First-principles data

Task: estimate the GGA-PBEsol result for cubic Ti$_{5}$Cu$_{3}$ (space group Im$\bar{3}$m, no. 229).
Answer: volume 14.4 Å3/atom

Q: What does r²SCAN give for a neutral $\mathrm{Ga_{i}}$ center in cubic InGa$_{6}$AlN$_{8}$ (space group F$\bar{4}$3m, no. 216) (relative to the pure elements, supercell of 32 atoms)?
A: The ΔE$_{f}$ is 8.50 eV.

Q: What does HSE give for orthorhombic PtSnSe (space group Pca2$_{1}$, no. 29)?
A: The formation energy per atom is -0.71 eV per atom.

Task: estimate the GGA-PBEsol result for monoclinic Ca$_{2}$AuGe$_{2}$ (space group C2/m, no. 12).
Answer: θ$_{D}$^el 298.6 K

Q: What does r²SCAN give for the (101) surface of Ag9Cu (space group P4/m) (13.5 Å film)?
A: The average nearest-neighbour interatomic distance is 2.787 Å, the distance between the top and bottom atomic planes of the slab is 12.77 Å and the shortest interatomic distance is 2.710 Å.

Task: estimate the LDA result for a $\mathrm{As_{Bi}}$ center in cubic Zr$_{6}$BiSb (space group Pm$\bar{3}$, no. 200) (sublattice concentration 1/4).
Answer: density of electronic states g(E) within roughly 0.4 eV on either side of the Fermi level 1.320 states/eV per atom

Task: estimate the PET-MAD-S 1.6 (machine-learned potential) result for trigonal SrAgCu$_{2}$Sb$_{2}$ (space group P$\bar{3}$m1, no. 164).
Answer: G$_{VRH}$ 15.44 GPa, VRH Young's modulus 42.72 GPa, single-crystal elastic constant C11 109.1 GPa, single-crystal elastic constant C12 49.10 GPa, single-crystal elastic constant C13 36.37 GPa and single-crystal elastic constant C33 90.61 GPa

Q: What does HSE give for orthorhombic Ag$_{3}$BrI$_{2}$ (space group Imm2, no. 44)?
A: The theoretical VBM–CBM gap is 2.42 eV.

Task: estimate the LDA result for hexagonal vanadium monosulfide(11$\bar{2}$0) surface (space group P$\bar{6}$m2, no. 187) (9.3 Å thick film).
Answer: magnetic moment 0.30 μB/atom

Task: estimate the HSE result for monoclinic Mg$_{2}$Sc$_{2}$MnS$_{6}$(110) surface (space group C2/m, no. 12) (10.4 Å thick film).
Answer: magnetic moment 0.45 μB/atom

Task: estimate the r2SCAN+D3(BJ) result for a $\mathrm{As_{S}}$ center (next to 1 In, 2 Mg and 1 Sc) in orthorhombic MgScInS$_{4}$ (space group Imma, no. 74) (sublattice concentration 1/16).
Answer: ΔE$_{sub}$ 3.06 eV

Q: What does r2SCAN+rVV10 give for cubic RuPdZnGa(110) surface (space group F$\bar{4}$3m, no. 216) (6.4 Å thick film)?
A: The density of electronic states g(E) within roughly 0.2 eV on either side of the Fermi level is 0.611 states/eV per atom.